According to optB88-vdW, the (11-20) FePt2Ni2 surface (No. 160) (9.3 Å thick layer) has a net magnetic moment of 1.0 μB per atom.
According to r²SCAN+rVV10, PdNi5 (No. 164) has a net magnetic moment of 0.7 μB per atom.
At the MACE-MPA-0 (machine-learned potential) level, Ti2NbCo4Ge4 (No. 71) shows a shear modulus (Hill average) of 80.99 GPa, a Young's modulus (Hill average) of 211.9 GPa, a highest zone-centre vibration of the computed cell of 325.6 cm⁻¹, an energy of mixing from Ti3Co4Ge4 and Nb3Co4Ge4 in the Immm structure of -1.464 meV/atom, a Poisson's ratio (Hill average) of 0.308 and a longitudinal speed of sound in a polycrystal of 6.122 km/s.
At the PBEsol+U level, ScO2 (C2/m) shows a volume of 10 Å³ per atom.
According to DFT (PBEsol), the (010) TaNbMoP3 surface (No. 8) (9.8 Å thick layer) has a calculated band gap of 0.0 eV.
According to DFT (PBEsol), the (111) surface of L12 MnPd3 (Pm-3m) (4.4 Å film) (remark: doubtful) has a density of states within about 0.2 eV of the Fermi level of 0.839 states/eV per atom and a spin polarisation near the Fermi level of -6.01 %.
According to r2SCAN meta-GGA, Sr2YO3 (No. 12) has a lattice constant a of 6.106 Å, a lattice constant b of 3.525 Å, a lattice constant c of 8.792 Å, a density of 5.479 g/cm³, a mean distance to the nearest neighbour of 2.458 Å and a mean distance from Sr to its 6 nearest neighbours of 2.571 Å.
According to HSE06 hybrid DFT, a neutral V vacancy (site 1 of 7) in V13Pd3 (Amm2) (32-atom cell, V-rich) (remark: doubtful: it includes the strain energy of another functional's geometry) has a formation energy of 3.0 eV.
According to HSE06 hybrid DFT, the (010) surface of MgHgSe2 (Cm) (4.3 Å film) has a calculated smallest direct gap of 2.810 eV.
According to rVV10, HfSbS4 (C2/m) has a bulk modulus of 36 GPa.
According to AM05, Va_{Li}^{×} in Li2MnF5 (No. 15) (32-atom host supercell, chemical potentials taken from the elemental phases) (remark: doubtful: it includes the strain energy of another functional's geometry) has a formation energy of 4.0 eV.
According to r2SCAN meta-GGA, the (0001) surface of Ni3AuBi8 (R-3) (7.5 Å film) (remark: doubtful: the cells may differ in a second way, such as a distortion that only some of them made, so their differences needn't come from the stated change) has a surface energy of 0.7 J/m².
At the DFT (PBEsol) level, CsTl2NbTe2Se2 (Fmm2) shows a hole mass (harmonic mean over directions) of 0.358 m_e and an energy of mixing from CsTl2NbTe4 and CsTl2NbSe4 in the I-42m structure of -17.57 meV/atom.
At the MACE-MPA-0 (machine-learned potential) level, Sn2PbTeO4Br2 (Amm2) shows a bulk modulus of 48 GPa.
According to HLE16, the (11-20) FrKCl2 surface (No. 166) (4.7 Å thick layer) has an electron affinity of 1.4 eV.
According to MS-B86bl, pyrite-type GeN2 has a volume of 9 Å³ per atom.